Simulation summary

## CsYSiO4 (space group P21/m)
r2SCAN results
m_h* along b: 1.8 m_0
hole effective mass along the a axis: 8.8 m_0

## triclinic CdC12N2H10Br2 (space group P-1)
r2SCAN+rVV10 results
hole eff. mass (2° from a): 0.73 m_0
hole mass 3° off [01−1]: 10 m_0
hole mass 7° off [011]: 40 m_0